Simulation summary

wurtzite GaN in P63mc, Be on Ga's site next to Zn on Ga's site, charge -1, spin 1/2, about C1 symmetry, nucleus: Ga with 4 N at 1.95 to 1.97 Å, 4.59 Å from the atom with the most spin by r2SCAN on HSE06 geometries (remark: the sign means little, as η is near 1) -> quadrupole coupling eQVzz/h of ⁶⁹Ga 5.98 MHz
monoclinic gallium(III) oxide, substitutional Tc impurity at the Ga site, charge +2, spin 1, on the Ga site with 6 O at a mean 2.00 Å, about C1 symmetry, nucleus: Ga with 6 O at 1.91 to 2.16 Å, 3.14 Å from the atom with the most spin by PBEsol on HSE06 geometries -> quadrupole coupling eQVzz/h of ⁶⁹Ga 13.2 MHz, net spin on the atom (in its Voronoi cell) 0.012 electrons